According to r2SCAN, AgCuY2 (P4/mmm) has a heat of formation of -0.3 eV atom⁻¹.

According to HSE06, Br6CaInMgNa (R3) has a heat of formation of -1.7 eV atom⁻¹.

At the r2SCAN+SOC level, Ca4P2HI (R-3m) shows a heat of formation of -1.3 eV atom⁻¹.

At the PET-OMAD-S (machine-learned potential) level, ordered W0.5Mo0.5Ru2Rh (Amm2) shows a heat of formation of -0.2 eV atom⁻¹.